Ga5 In1 P5 Sb1 in P3m1, #156, biaxially strained by +2.4% in the (0001) plane, cell otherwise fixed by GFN1-xTB (tight binding) → lowest optical phonon at the zone centre (negative if imaginary) 30.26 cm⁻¹
La2 N3 O1 Y2 in Pm, #6 by r²SCAN → lowest optical phonon at the zone centre (negative if imaginary) 102.0 cm⁻¹
Co2 Mo1 W1 in Cmmm, #65 by MACE-MPA-0 (machine-learned potential) → lowest optical phonon at the zone centre (negative if imaginary) 61.51 cm⁻¹
Fr1 Sc1 Te2 in P6_3/mmc, #194 by PET-MAD-S 1.6 (machine-learned potential) → lowest optical phonon at the zone centre (negative if imaginary) 27.23 cm⁻¹
Mg5 S1 Se4 in I4/mmm, #139 by r²SCAN → lowest optical phonon at the zone centre (negative if imaginary) 69.76 cm⁻¹, mean electronic relative permittivity 5.577, long-wavelength refractive index (mean over directions) 2.362, birefringence (extraordinary less ordinary index) -0.004
Heusler Co2MnGa, uniaxial [110] strain of +0.8% by r²SCAN → lowest optical phonon at the zone centre (negative if imaginary) 223.0 cm⁻¹
Be3 Cd1 Se7 Zn3 in R3m, #160 by GGA-PBEsol → lowest optical phonon at the zone centre (negative if imaginary) 27.74 cm⁻¹
LiI (lithium iodide) in P6_3/mmc, #194 by DFT-LDA → lowest optical phonon at the zone centre (negative if imaginary) 27.33 cm⁻¹, mean electronic relative permittivity 3.648, long-wavelength refractive index (mean over directions) 1.910, birefringence (extraordinary less ordinary index) 0.140; vs experiment: LiI (Fm-3m): refractive index = 1.96 (298 K, Eu-activated); LiI (phase not stated): electronic permittivity = 3.8 (4 K)